Relaxed structures from a DFT study of the gas-phase reaction Ru(dmpd)2 + Si(OH)(NH2)3 → Ru(OSi(NH2)3)(dmpd) + Hdmpd; second reactant: a molecular model of a silanol on nitride, surface modeled: silicon nitride, Hdmpd: 2,4-dimethyl-1,3-pentadiene, dmpd: 2,4-dimethylpentadienyl

They can include metastable forms and fragments. Learned potentials proposed many of the starting structures.

The reactants' complex (14 C, 29 H, 3 N, 1 O, 1 Ru and 1 Si atoms, singlet), relaxed in ωB97X-D3(BJ):
49
pbc="F F F"
Ru -0.252 1.097 0.12
C 1.351 0.137 1.212
H 2.373 0.224 0.822
H 1.094 -0.875 1.526
C 0.905 1.274 1.962
C 1.845 2.404 2.311
H 2.285 2.221 3.306
H 1.331 3.376 2.33
H 2.672 2.46 1.59
C -0.473 1.439 2.264
H -0.758 2.387 2.729
C -1.556 0.62 1.783
C -1.347 -0.587 1.067
H -2.243 -1.008 0.598
H -0.639 -1.34 1.407
C -2.953 1.155 2.001
H -3.312 0.83 2.992
H -2.99 2.254 1.971
H -3.652 0.754 1.255
C -1.524 2.704 -0.677
H -0.897 3.534 -0.994
H -2.417 3.018 -0.127
C -1.678 1.522 -1.449
C -3.03 0.862 -1.607
H -2.959 -0.235 -1.573
H -3.73 1.2 -0.831
H -3.461 1.145 -2.581
C -0.559 0.826 -2.035
H -0.785 -0.113 -2.549
C 0.815 1.107 -1.807
C 1.197 2.232 -1.006
H 2.244 2.219 -0.682
H 0.841 3.233 -1.245
C 1.848 0.123 -2.299
H 2.296 0.512 -3.229
H 2.657 0.011 -1.563
H 1.418 -0.868 -2.498
N 0.583 -3.609 1.147
H -0.388 -3.792 1.352
H 1.185 -4.134 1.762
Si 1.061 -3.382 -0.495
N 1.05 -4.674 -1.621
H 1.591 -5.508 -1.463
H 0.222 -4.853 -2.166
N 2.702 -2.916 -0.347
H 2.979 -2.25 0.356
H 3.282 -2.862 -1.169
O -0.042 -2.357 -1.159
H -0.181 -1.515 -0.692
